PdTiZr2Si4 [Pm]; GGA-PBEsol; mean density of states in a window of roughly ±0.2 eV centred on E_F 0.560 states/eV per atom; G_H 43.84 GPa; E_VRH 119.8 GPa; ν_VRH 0.366; v_L (polycrystal) 5.934 km s⁻¹; transverse wave speed c_T in a polycrystalline solid 2.729 km s⁻¹